DFT (r2SCAN) run on RbErZnSe3 [Cmcm] finished: K_0 = 28 GPa
DFT (r2SCAN) run on LiHf3H8 [Pm-3m] finished: formation energy per atom = -0.5 eV/atom
r²SCAN+U run on double perovskite Ba2MnWO6 [Fm-3m] finished: computed Kane energy E_P of the lowest direct interband transition = 0.00 eV, computed absorption onset offset E_onset − E_g = 0.20 eV, birefringence Δn at 589 nm = 0.001, refractive index at 589 nm = 2.32
DFT (r2SCAN) run on ordered Mg0.25Hg0.25Zn0.5S [I-42m] finished: maximum directional lattice thermal conductivity at 300 K from the Boltzmann transport equation with r2SCAN = 3.92 W/m-K
DFT (r2SCAN) run on Er3Cu2Ga3 [Cmcm] finished: r2SCAN electron-phonon resistivity at 300 K in the lowest-resistivity direction = 28.12 uOhm cm
G0W0 from r²SCAN (with r²SCAN's spin-orbit coupling added) run on ordered InAs0.25P0.75 [I-42m] finished: computed smallest direct gap from G0W0 with spin-orbit coupling = 1.05 eV, computed ΔE_g (direct minus fundamental, SOC-corrected G0W0) = 0.00 eV
DFT (r2SCAN) run on V3GaC [Cmcm] finished: net magnetic moment μ = 0.0 μB/atom
hybrid DFT (HSE06) run on La3GaTe2 [Fddd] finished: mass density = 6.17 g/cm^3, ΔE vs. competing phases = 29 meV per atom
DFT (r2SCAN) run on K2GeSe3 [P-1] finished: average volume per atom = 32 Å^3/atom
r²SCAN+rVV10 run on SrGa2P2 [R-3m] finished: average volume per atom = 22 Å^3/atom
DFT (r2SCAN) run on Tb2Mg [I4/mmm] finished: shear modulus μ = 22 GPa, Young's modulus of elasticity = 55 GPa
DFT (PBEsol) run on Sc4CSb2 [I4/mmm] finished: average volume per atom = 20 Å^3/atom
DFT (r2SCAN) run on MnFe2Co3 (10-13) surface [P-3m1] finished: surface energy γ = 2.8 J m-2
r²SCAN, at 300 K with vibrations run on TiTa3B8 [P6/mmm] finished: phonon-corrected volume V at 300 K from the r2SCAN meta-GGA = 9.06 Å^3/atom
r²SCAN+rVV10 run on Y2Ir2Sn [C2/c] finished: plasma energy along the a direction = 2.26 eV, plasma frequency ω_p along b = 2.60 eV, ω_p,c = 2.86 eV, ω_p (maximum over directions) = 2.91 eV
the Bethe-Salpeter equation for an X-ray absorption spectrum (on r²SCAN's bands) run on Ca3Zr2O7 [Cmcm] (remark: at one of O's 4 sites) finished: BSE-calculated cross-section σ at the first peak of the oxygen K-edge NEXAFS spectrum = 2.30 Mb